Simulation summary

According to r²SCAN, heavily beryllium-doped 3C-SiC (F-43m) with 1.56% silicon-site substitution (7.6×10²⁰ cm⁻³) (periodic dopant array, charge state q = 0, cell fixed to the undoped r2SCAN lattice, local symmetry 3m, no SOC) (remark: not checked against measurements; another form is close in energy, and other methods may prefer it) has a Be-projected weight of the conduction-band edge of 0.3 % and a conduction-band-edge spin splitting ΔE_c (minority − majority) of 0.004 eV.